At the r2SCAN+rVV10 level, the reaction Al-O + NH3 → Al-NH2 + H-O of one molecule with one Al-O bond in Zr2Al2O7 in the amorphous state (at one 1.85 Å bond picked as typical, with the attacked Al bonded to 6 O, and the leaving O to 2 Al and 1 Zr at angles of 111° and 114° to the bond, in the product) (remark: a learned potential made the glass; other bonds change too; the attacked bond doesn't fully break) shows a q_Bader(attacked Al) of 2.51 e, a QTAIM charge of the leaving O atom of -1.50 e, a q_Bader(N of the molecule) of -1.60 e and a transferred-H Bader charge of 0.64 e.
According to r2SCAN+rVV10, the reaction Al-O + H2O → Al-OH + H-O of one molecule with one Al-O bond in HfAl2O5 in the amorphous state (at one 1.75 Å bond picked as typical, with the attacked Al bonded to 4 O, and the leaving O to 1 Al and 2 Hf at angles of 96° and 126° to the bond, before the molecule comes) (remark: a learned potential made the glass) has a q_Bader(attacked Al) of 2.48 e and a QTAIM charge of the leaving O atom of -1.43 e.
According to r2SCAN+rVV10, the reaction Al-N + H2O → Al-OH + H-N of one molecule with one Al-N bond in Al3O3N in the amorphous state (at one 1.87 Å bond picked for a low transition state, with the attacked Al bonded to 3 O and 1 N, and the leaving N to 4 Al at angles of 87°, 116° and 129° to the bond, before the molecule comes) (remark: a learned potential made the glass) has a q_Bader(attacked Al) of 2.46 e and a QTAIM charge of the leaving N atom of -2.35 e.
According to r2SCAN+rVV10, the reaction Al-O + HCl → Al-Cl + H-O of one molecule with one Al-O bond in Al2O3 in the amorphous state (FS of the reaction at a single 1.88 Å bond chosen for low E_TS, 5 O around the attacked Al and 3 Al around the leaving O, its other bonds at 94° and 131° to this one) (remark: a learned potential made the glass; other bonds change too; the molecule falls apart with no barrier; the attacked bond doesn't fully break) has a q_Bader(attacked Al) of 2.51 e, a QTAIM charge of the leaving O atom of -1.53 e, a q_Bader(Cl of the molecule) of -0.84 e and a transferred-H Bader charge of 0.65 e.
At the r2SCAN+rVV10 level, the reaction Al-N + H2 → Al-H + H-N of one molecule with one Al-N bond in AlN in the amorphous state (at one 2.06 Å bond picked as typical, with the attacked Al bonded to 4 N, and the leaving N to 5 Al at angles of 90°, 96°, 110° and 154° to the bond, before the molecule comes) (remark: a learned potential made the glass) shows a q_Bader(attacked Al) of 2.39 e and a QTAIM charge of the leaving N atom of -2.44 e.
At the r2SCAN+rVV10 level, the reaction Al-O + H2O → Al-OH + H-O of one molecule with one Al-O bond in Al2SiO5 in the amorphous state (activated complex at one 1.92 Å bond selected for a low-lying TS, attacked Al centre with 5 O ligands, departing O linked to 3 Al at 124° and 127° to that bond) (remark: a learned potential made the glass; a higher saddle may lie on the way) shows a q_Bader(attacked Al) of 2.51 e, a QTAIM charge of the leaving O atom of -1.56 e, a q_Bader(O of the molecule) of -1.40 e and a transferred-H Bader charge of 0.64 e.